- adsorbate-free Si(001)-(2x1), band of the antisymmetric deformation of SiH3 bonded to C (mixed with the umbrella of SiH3 bonded to C; 2 modes per cell) at the reacting site after the step SiH4(g) → SiH3* + H* (at the two atoms of one dimer (bare Si and bare C)), 2.4 nm² per periodic cell: DFT-PBEsol (remark: not checked against measurements; the product may have lower forms; rough, from few k-points) in-plane IR intensity per cell (x + y) 210 km/mol
- (101) facet of SiO2 (α-cristobalite) terminated by NH2 at an areal density of 4.9 nm⁻², band of the antisymmetric N-H stretch of NH2 bonded to Hf and Si (one mode per cell) at the reacting site after the step N-H* + HfCl4 → N-HfCl3* + HCl, 1.6 nm² per periodic cell: rev-vdW-DF2 (remark: not checked against measurements; one of several forms of this termination; the product may have lower forms) IR intensity per cell with the field normal to the surface 8.1 km/mol